Computed values

formula & symmetry & case & functional & remark & work function Φ [eV] \\
\hline
MgTiIrGa & F-43m & (110) surface, 6.6 Å film & DFT-PBEsol & - & 4.10 \\
ScAl$_2$ & P6/mmm, hexagonal & (11$\bar{2}$0)-oriented surface, 13.4-Å-thick slab & DFT-PBEsol & - & 4.36 \\
SrZnBiSb & I4/mmm, tetragonal & (100)-oriented surface, 6.7-Å-thick slab & HISS+SOC & - & 3.81 \\
Co$_4$Ni & I4/m, tetragonal & (110)-oriented surface, 11.6-Å-thick slab & DFT-r2SCAN & - & 4.24 \\
Y$_3$Ru$_2$Zn & P4/mmm, tetragonal & (101)-oriented surface, 12.9-Å-thick slab & WC & - & 2.89 \\
Ti$_3$IrCo$_2$ & P$\bar{3}$m1, trigonal & (10$\bar{1}$0)-oriented surface, 7.3-Å-thick slab & DFT-r2SCAN & doubtful & 3.93 \\
MgZnGa & C2/m, monoclinic & (110)-oriented surface, 11.1-Å-thick slab & DFT-HSE06 & doubtful & 4.34 \\
Pd$_2$Al & - & (001) film, ~15 Å thick, outermost Pd replaced by Pt & DFT-r2SCAN & - & 5.25 \\
Ti$_2$VO$_4$ & Fdd2, orthorhombic & (100)-oriented surface, 4.7-Å-thick slab & DFT-r2SCAN & doubtful & 3.44 \\
Ca$_2$Ni$_2$GaC & Immm, orthorhombic & (100)-oriented surface, 8.0-Å-thick slab & TASK & - & 3.09 \\
TaMnCo$_2$ & Fm$\bar{3}$m, cubic & (110)-oriented surface, 4.2-Å-thick slab & vdW-DF-C09 & doubtful: the result may owe much to the strain of another method's geometry & 4.30 \\
Zr$_3$In & - & (0001) film, ~10 Å thick, outermost In replaced by Al & DFT-PBEsol & - & 4.04 \\